vdW-DF2 predicts that a neutral N vacancy (site 1 of 3) in Zr4VC2N3 (Imm2) (30-atom cell) has a DOS within ~0.4 eV of EF of 0.407 states/eV per atom.
TASK predicts that triclinic AlGa₃Te₁₀ (P1) has an electron effective mass m* of 0.45 mₑ.
PBEsol predicts that monoclinic AgSi₂As₃ (Cc) has a formation energy of 0.03 eV/atom.
LDA gives the (001) surface of CaO2 (Immm) (9.1 Å film) (remark: doubtful: it includes the strain energy of another functional's geometry) a surface energy γ of 0.90 J/m^2.
r2SCAN predicts that the tetragonal InBi₃Te₄(100) surface (I4/mmm) (film thickness 12.8 Å) has a surface energy γ of 0.21 J/m^2.
HSE06 predicts that the neutral yttrium vacancy (site 1 of 2) in tetragonal CaY₃Si₈ (P4̄m2) (24-atom supercell, elemental reference states) (remark: doubtful: it includes the strain energy of another functional's geometry) has a formation energy of 2.85 eV.
HSE06 predicts that V substituting for Te in a sheet of Te2SeO7 (1 in 8) has an IP of 8.83 eV.
r2SCAN gives a neutral scandium self-interstitial in monoclinic Sc₃Cu₆Ga₅ (C2/m) (supercell size: 28 atoms) a DOS within ~0.4 eV of EF of 0.421 states/eV per atom.
r2SCAN predicts that a substitutional zinc impurity at the copper site (next to 6 Cu and 6 Ni) in hexagonal CoNiCu₂ (P6̄m2) (x_Zn = 25%) has an a of 2.503 Å, a lattice constant c of 16.61 Å, a mean distance between the dopant and its 12 nearest neighbours of 2.504 Å and an atomic volume change ΔΩ/Ω0 of 1.730 %.
r2SCAN predicts that trigonal Ba₂Al₃GaO₈ (P3) has an electron effective mass m* of 0.45 mₑ.
HSEsol+SOC predicts that the (100) surface of K4OBr2 (I4/mmm) (7.7 Å film) (remark: doubtful: it includes the strain energy of another functional's geometry) has a surface energy γ of 0.21 J/m^2.
EAM (force field) predicts that AuAg4 (I4/m) has a G_VRH of 33.09 GPa, a Hill-averaged Young's modulus of 89.83 GPa, an elastic stiffness coefficient c11 of 140.0 GPa, an elastic stiffness coefficient c12 of 80.76 GPa, an elastic stiffness coefficient c13 of 93.44 GPa and an elastic stiffness coefficient c33 of 128.7 GPa.
MACE-MPA-0 (machine-learned potential) predicts that Li substituting for Ti in B2 TiCo (Pm-3m) (1 in 16) has an energy of substitution of 0.42 eV.
r2SCAN predicts that a neutral Ge vacancy (site 1 of 3) in Sr2PtZn3Ge4 (P-4m2) (30-atom cell, from the pure elements) has a formation energy of 0.30 eV.
PBEsol predicts that the (100) surface of MnNi2Zn (I4/mmm) (7.5 Å film) has a mean distance to the closest neighbouring atom of 2.433 Å, a film thickness measured between the outermost atomic centers of 5.805 Å and a minimum nearest-neighbour distance of 2.368 Å.
HSEsol gives the (110) surface of ThRhSb (F-43m) (7.0 Å film) a theoretical smallest direct gap of 0.269 eV.
HSE12 gives the tetragonal CaAu₄Cd₂(100) surface (I4/mmm) (film thickness 3.5 Å) (remark: doubtful) a DOS within ~0.2 eV of EF of 0.389 states/eV per atom.
LDA predicts that a substitutional chlorine impurity at the oxygen site (next to 2 Cu and 1 V) in monoclinic MgCu₂V₂O₈ (C2/m) (site fraction 1/16) (remark: not the ground state) has a DOS within ~0.4 eV of EF of 0.164 states/eV per atom, a spin polarisation near the Fermi level of -54.18 %, a net spin magnetic moment per cell of 2.996 Bohr magnetons and a maximum site-projected spin moment of 0.518 Bohr magnetons.
HSE06 gives a substitutional tungsten impurity at the palladium site (site 2 of 2) in Ni3Ti-type TiPd₃ (site fraction 1/36) a DOS within ~0.4 eV of EF of 0.267 states/eV per atom.
PBEsol gives Pb substituting for Ti in B11 TiAg (P4/nmm) (1 in 16) a DOS within ~0.4 eV of EF of 0.605 states/eV per atom.
r2SCAN predicts that the tetragonal Sr₂Ti₂AsSbOF₂(100) surface (I4mm) (film thickness 4.0 Å) has a surface energy γ of 0.92 J/m^2.
r2SCAN+D3(BJ) predicts that TiTaCu (P4/nmm) has a DOS within ~0.2 eV of EF of 0.895 states/eV per atom.
r2SCAN+SOC predicts that the neutral hafnium vacancy (site 3 of 4) in monoclinic Hf₄Zr₄C₇N (Cm) (supercell size: 48 atoms) has a DOS within ~0.4 eV of EF of 0.264 states/eV per atom.
PBEsol predicts that the (110) surface of Hf5Ru4In (P4/mmm) (9.0 Å film) has a surface energy γ of 2.16 J/m^2.